formula & symmetry & system & functional & remark & highest Γ-point phonon frequency [cm-1] \\
\hline
MgAuCsTe2 & Cmme, No. 67 & ε_biax = -3% in the (010) plane & DFT-r2SCAN & without LO-TO splitting & 295 \\